Computed values

formula; space group; case; theory; remark; result
(100) tetragonal Ni(BF4)F surface; P4/n, no. 85; -; r2SCAN+U+rVV10; -; ionization energy 8.5 eV
tetragonal KAuO; I4/mmm, no. 139; -; r²SCAN; -; "density 6.44 g/cm^3; energy above the convex hull of competing phases -57 meV atom⁻¹; E_coh 3.33 eV per atom"
(011) monoclinic LuCuI4 surface; Pc, no. 7; -; r²SCAN; -; surface formation energy 0.1 J/m^2
(11-20) rhombohedral Nd3YAl4O12 surface; R-3c, no. 167; -; r²SCAN; -; surface formation energy 1.6 J/m^2
TaOsIr2; P4/mmm; -; r²SCAN; -; incompressibility 354 GPa
Y3Os; Pnma; elements: metals; r²SCAN; -; minimum swap energy ΔE_swap over pairs of unlike atoms 4.24 eV
rhombohedral thallium metaborate; R-3c, no. 167; -; r2SCAN+rVV10; -; theoretical band gap 3.1 eV
orthorhombic Ba7CoV6O21Cl4; Cmcm, no. 63; -; r2SCAN+U; -; "density 4.56 g/cm^3; energy above the convex hull of competing phases -9 meV atom⁻¹"
(100) orthorhombic antiperovskite Ca3PN surface; -; -; r²SCAN; -; ionization energy 2.1 eV
Ca2FeIr5B2; P4/mbm; -; r²SCAN; -; mean atomic volume 14 Å3/atom
tetragonal Ca3LaCu3O6Cl2; I4mm, no. 107; -; r2SCAN+rVV10; -; "maximum atomic magnetic moment μ_max 0.32 μB; μ_0M_s 0.00 T; absolute value of the spin polarization at E_F 0.00 %; lowest energy among non-FM spin configurations, referenced to FM -21 meV per magnetic atom"
(011) orthorhombic nickel chromate surface; Cmcm, no. 63; -; r2SCAN+U; -; surface formation energy 0.6 J/m^2
rhombohedral Al3BC; R3m, no. 160; -; r²SCAN; -; mean atomic volume 12 Å3/atom
(101) orthorhombic TbNiSn surface; Pnma, no. 62; -; r²SCAN; on (101), nearest to Ni; E_FS(CH4 dissociation, adjacent fragments, r²SCAN) -1.09 eV
triclinic MnGa3Nb11WO36; P1, no. 1; -; r²SCAN; -; "elastic shear modulus 57 GPa; Young's modulus of elasticity 144 GPa"
orthorhombic Mo2COS; Cmcm, no. 63; -; r²SCAN; -; ΔH_f -0.4 eV per atom